First-principles data

- amorphous Ga-Zn-O with Ga:Zn = 2:1, O atom (bonded to 2 Ga and 2 Zn; 3.68 Å from the defect) at an O vacancy with one H 2.5 Å away (charge -1; as H on metal; the missing O was bonded to 2 Ga and 2 Zn; the metals nearest to the vacant site are Zn at 1.6 Å, Ga at 2.1 Å, Ga at 2.2 Å, Zn at 2.4 Å and Ga at 3.6 Å): r²SCAN (remark: such values missed their lab check; a learned potential made the glass; metals trap two of the electrons) quadrupole coupling C_Q of ¹⁷O -2.02 MHz, field-gradient asymmetry η 0.63
- H interstitial near the 4H-SiC(11-20)/nitrided SiO2 interface, 3.7 Å into the 4H-SiC from interface 1, bonded to 1 C + 1 Si at charge +1, bonded to 3 Si at charge -1: HSE06 (remark: one site in one model) net spin moment (charge state 0) 1 μB, length of the H atom's shortest bond, to C (charge state 0) 1.084 Å, intrinsic atomic orbital (IAO) charge of the H atom (charge state 0) 0.12 e, largest Hirshfeld spin of one atom, on Si (charge state 0) 0.29 μB
- tetragonal (P42/nmc) Hf0.5Zr0.5O2 with Mg on 3.12% of the cation sites, compensating vacancies on 1.56% of the O sites and uncompensated vacancies on 1.56% of the O sites, stress-free, one quasi-random Zr16Hf15MgO62 cell: r2SCAN+rVV10 (remark: the cell is held, and may deform if free; the atoms moved further after the cell was relaxed, which leaves some stress) mean Born effective charge of Mg 2.30 e, mean Born effective charge of Hf 5.29 e, mean Born effective charge of Zr 5.24 e, mean Born effective charge of O -2.67 e
- Al2O3/Si(001), Al atom (bonded to 5 O at 1.82 to 1.92 Å; 1.9 Å from the defect's centre; 4.9 Å into the amorphous Al2O3 from the interface) at an O vacancy (charge +2; 4.3 Å into the amorphous Al2O3 from the interface) in a stack: PBEsol ΔSCF on HSE06 geometries (remark: atoms' shifts narrowly missed their lab check; one small model of the interface; includes a wider rearrangement of the stack; an unsure alignment; the frozen core made Al's shifts 12% off in test molecules) core-level Al 2p binding-energy shift (relative to the mean line inside the amorphous Al2O3 without the defect) 0.27 eV, initial-state part of the Al 2p shift (relative to the mean line inside the amorphous Al2O3 without the defect) 0.41 eV, final-state (screening) part of the Al 2p shift (relative to the mean line inside the amorphous Al2O3 without the defect) -0.14 eV
- Pca2₁ HfO2:N (3.12% anion-site substitution, 1.56% of O sites vacant for charge compensation), (111) film at -2% biaxial strain, Hf32O61N2 cell, uniform polarization reversal with oxygen crossing the cation planes, through Pbcm: LDA (remark: not checked against measurements) switching barrier 167.1 meV per formula unit, energy of the reversed state relative to the start, with the dopants left in place 24.4 meV per formula unit, spontaneous polarization (half the charge switched along c) 66.2 μC/cm²
- wurtzite GaN, Ca–Mn complex (Ca_Ga–Mn_Ga), charge +1, spin 1, about Cs symmetry: PBEsol on HSE06 geometries net spin on all the Ca atoms 0.01 electrons, net spin on all the Ga atoms 0.12 electrons, net spin on all the Mn atoms 1.72 electrons, net spin on all the N atoms 0.16 electrons
- reactant complex of the gas-phase abstraction NbH3Cp2 + CH3 → NbH2Cp2 + CH4, doublet: PBE0-D3(BJ)//ωB97X-D3(BJ) (remark: not checked against measurements) enthalpy at 298 K relative to the separated reactants -6.2 kJ/mol
- otherwise uncovered (001) face of silicon in its 2×1 reconstruction, band of the Si-H stretch of SiH bonded to two Ge and Si (one mode per cell) at the reacting site after the step SiH2* → SiH* + H* (bridging neighbouring atoms of two dimers in one row (Ge and Ge)), 2.4 nm² cell: GGA-PBEsol (remark: not checked against measurements; the product may have lower forms; rough, from few k-points) infrared intensity (per cell, summed over both in-plane directions) 280 km/mol
- cubic ZnS, Ti dopant on a Zn site: r²SCAN (remark: the spin is unsure) unpaired electrons (charge +2) 0.0, unpaired electrons (charge +1) 1, unpaired electrons (charge 0) 2, local moment on the Ti atom (charge +1, in its PAW sphere) 0.89 μB, local moment on the Ti atom (charge 0, in its PAW sphere) 1.58 μB
- reaction Ru(acac)3* → Ru(CH3C(O)CC(CH3)O)(acac)2* + H* on Al-terminated RuAl(100) precovered with 14.9 Al per nm², 1.61 nm² cell, acac: acetylacetonate: harmonic transition-state theory on optB88-vdW//rev-vdW-DF2 (remark: the same calculation in rev-vdW-DF2 missed its lab check on clean surfaces' barriers; the barrier may be far too high, as the path may not begin at the reactant's lowest pose; the layer is metastable; the barrier may be too low, as DFT didn't follow the whole path; may be too fast, as any rise to the separated fragments isn't counted) log10 of the forward rate constant in s⁻¹ (200 °C) -4.9, log10 of the forward rate constant in s⁻¹ (300 °C) -1.6, log10 of the forward rate constant in s⁻¹ (400 °C) 0.8, log10 of the reaction probability per collision from the gas (300 °C) 0.0
- amorphous In-Ga-Zn oxide (In:Ga:Zn = 1:4:1), O atom (bonded to 3 Ga and 1 Zn; 2.84 Å from the defect) at an O vacancy holding one H (charge +1; as H on metal; the missing O was bonded to 2 Ga; nearest metals Ga at 1.8 Å, Ga at 2.4 Å, Zn at 2.7 Å, Ga at 2.9 Å and Zn at 3.0 Å): r²SCAN (remark: not checked against measurements; a learned potential made the glass; without the cell's charged background, about 0.2 eV higher per unit of positive charge; with the core hole its sign may differ) initial-state O 1s binding-energy shift (relative to its element's mean in the defect-free film) -0.31 eV, initial-state O 1s binding-energy shift (relative to the same atom without the defect) 0.32 eV
- β-Ga2O3 in C2/m, Pb on Ga's site, on the Ga site with 6 O neighbours at a mean 2.00 Å, net spin 0 μB at charge +1 and 1 μB at charge 0: r²SCAN (remark: one charge is never the lowest (negative U); the host also self-traps holes; such values missed their lab check) emission width at 0 K (hole capture at charge 0) 0.53 eV
- monoclinic ZrO2 in P21/c, As on O's site, on the O site with 4 Zr neighbours at a mean 2.21 Å, net spin 0 μB at charge +3 and 1 μB at charge +2, in a metastable form at charge +2: r2SCAN + one-dimensional multiphonon theory with HSE06 coupling (remark: it has rearranged away from the named sites; one charge is never the lowest (negative U); from an extrapolated curve; near or past the s-wave limit, so it only shows fast capture; such values missed their lab check badly, and real capture can be far faster) direct multiphonon capture cross-section at 300 K (electron capture at charge +3) 7.1e-13 cm²
- (101) face of alpha-cristobalite SiO2 carrying 4.9 hydroxyls per square nanometre as single silanols, C atom (in a molecule with no bond to the surface; bonded to 2 H and 2 C; one of 5 alike) of intact adsorbed (1,5-cyclooctadiene)(ethylcyclopentadienyl)iridium, coverage 0.61 per nm²: PBEsol ΔSCF on r2SCAN+rVV10 geometries (remark: its lab check passed, but had no case like this) core-level C 1s binding energy (from the vacuum level of the adsorbate-free surface, calibrated to one measured line) 290.06 eV
- rutile TiO2:Zn (1 Zn_Ti + 1 Zn_i per 16 f.u.), lowest arrangement found, stress-free, space group Cm, the ideal rutile cell's axes a ≤ b: PBEsol on r2SCAN+rVV10 geometries (remark: not checked against measurements; the rutile cell can't hold a distortion that may lower it) mean Born effective charge of Ti along a 5.77 e, mean Born effective charge of Ti along b 5.88 e, mean Born effective charge of Ti along c 7.14 e, mean Born effective charge of Zn along a 2.40 e, mean Born effective charge of Zn along b 2.33 e, mean Born effective charge of Zn along c 2.68 e
- NiSi2 in Fm-3m, interstitial Mn: optB86b-vdW on r2SCAN geometries (remark: not checked against measurements) solution energy (against bulk Mn) 0.18 eV